formula, space group, case, method, remark, result
cubic Si (elemental silicon), "Fd-3m, no. 227", "compressive loading in the [111] direction, uniaxial stress state", r²SCAN, -, length of the most stretched Si–Si bond at 0% compressive strain 2.356 Å; length of the most stretched Si–Si bond at 0.8% compressive strain 2.354 Å; length of the most stretched Si–Si bond at 2% compressive strain 2.351 Å; length of the most stretched Si–Si bond at 4% compressive strain 2.348 Å; length of the most stretched Si–Si bond at 6% compressive strain 2.344 Å; length of the most stretched Si–Si bond at 8% compressive strain 2.341 Å
tetragonal WSi2 (tungsten silicide), "I4/mmm, no. 139", "C11b-type, sheared along [110] on the (001) plane, remaining stresses relaxed to zero", r²SCAN, -, "d(Si–Si) (most elongated Si–Si bond, shear strain γ = 0%) 2.628 Å; d(Si–Si) (most elongated Si–Si bond, shear strain γ = 1.4%) 2.648 Å; d(Si–Si) (most elongated Si–Si bond, shear strain γ = 3.5%) 2.679 Å; d(Si–Si) (most elongated Si–Si bond, shear strain γ = 7%) 2.733 Å; d(Si–Si) (most elongated Si–Si bond, shear strain γ = 10.5%) 2.788 Å; d(Si–Si) (most elongated Si–Si bond, shear strain γ = 14%) 2.843 Å"
orthorhombic TiSi2 (titanium disilicide), "Fddd, no. 70", "C54 structure, axes b < a < c, in biaxial tension in (001), equal strains in the plane, free along its normal", r²SCAN, -, length of the most stretched Si–Si bond at 22% biaxial strain 3.555 Å
cubic CoSi2 (cobalt disilicide), "Fm-3m, no. 225", "cubic fluorite phase, [100] tensile loading, zero lateral and shear stresses", r²SCAN, "run without spin, though a magnetic state lies lower at the highest stress", bond length d of the most stretched Si–Si pair at a tensile strain of 0% 2.656 Å; bond length d of the most stretched Si–Si pair at a tensile strain of 1% 2.683 Å; bond length d of the most stretched Si–Si pair at a tensile strain of 2.5% 2.723 Å; bond length d of the most stretched Si–Si pair at a tensile strain of 5% 2.789 Å; bond length d of the most stretched Si–Si pair at a tensile strain of 7.5% 2.856 Å; bond length d of the most stretched Si–Si pair at a tensile strain of 10% 2.922 Å